We ran MACE-MPA-0 (machine-learned potential) on orthorhombic Ti3Cu2Ag (Pmmn) and found that its shear modulus (Hill average) is 47.95 GPa, its Young's modulus (Hill average) is 127.5 GPa, its Poisson's ratio (Hill average) is 0.330, its longitudinal speed of sound in a polycrystal is 5.264 km/s, its transverse speed of sound in a polycrystal is 2.651 km/s and its elastic Debye temperature is 356.1 K. When monoclinic HfPt2NiSi4 (Pm) is calculated with PET-OMat-S (machine-learned potential), the shear modulus (Hill average) is 34.48 GPa, the Young's modulus (Hill average) is 95.67 GPa, the Poisson's ratio (Hill average) is 0.387, the longitudinal speed of sound in a polycrystal is 4.352 km/s, the transverse speed of sound in a polycrystal is 1.866 km/s and the elastic Debye temperature is 251.7 K. We ran PBEsol on ScAlN2 (P4/mmm) and found that its shear modulus (Hill average) is 177.7 GPa, its Young's modulus (Hill average) is 422.7 GPa, its elastic constant C11 is 487.3 GPa, its elastic constant C12 is 65.05 GPa and its elastic constant C13 is 133.3 GPa. When monoclinic HfZrTiN3 (C2/m) is calculated with MACE-MPA-0 (machine-learned potential), the shear modulus (Hill average) is 131.4 GPa, the Young's modulus (Hill average) is 337.0 GPa, the highest zone-centre vibration of the computed cell is 535.2 cm⁻¹, the energy relative to the Imm2 order is 0.814 meV/atom, the Poisson's ratio (Hill average) is 0.282 and the longitudinal speed of sound in a polycrystal is 6.993 km/s. When trigonal Cu2InScO4 (P-3m1) is calculated with SevenNet-0 (machine-learned potential), the shear modulus (Hill average) is 32.94 GPa, the Young's modulus (Hill average) is 91.04 GPa, the elastic constant C11 is 172.3 GPa, the elastic constant C12 is 79.03 GPa, the elastic constant C13 is 98.80 GPa and the elastic constant C33 is 315.6 GPa. When tetragonal CsCaIBr2 (P4/mmm) is calculated with PET-OMAD-S (machine-learned potential), the shear modulus (Hill average) is 9.87 GPa, the Young's modulus (Hill average) is 25.39 GPa, the elastic constant C11 is 46.87 GPa, the elastic constant C12 is 9.22 GPa, the elastic constant C13 is 6.51 GPa and the elastic constant C33 is 40.84 GPa. We ran MACE-MPA-0 (machine-learned potential) on tetragonal Cs2LiInI6 (P4/mmm) and found that its shear modulus (Hill average) is 5.21 GPa, its Young's modulus (Hill average) is 13.45 GPa, its elastic constant C11 is 29.90 GPa, its elastic constant C12 is 7.87 GPa, its elastic constant C13 is 6.28 GPa and its elastic constant C33 is 9.95 GPa. When trigonal Se (P3_121) is calculated with PBE+D3, the shear modulus (Hill average) is 14.40 GPa, the Young's modulus (Hill average) is 34.67 GPa, the elastic constant C11 is 23.79 GPa, the elastic constant C12 is 6.27 GPa and the elastic constant C13 is 17.40 GPa. In the lab, it shows a shear modulus of 9.2 GPa (trigonal, isotropic value for single-crystal data), a Young's modulus of 23.4 GPa (hexagonal, isotropic average from single-crystal elastic constants, ultrasonics), a C11 of 18.6 GPa (trigonal, single crystal, 298 K), a C12 of 7.1 GPa (hexagonal, single crystal, 300 K) and a C13 of 26.2 GPa (hexagonal, single crystal, 300 K).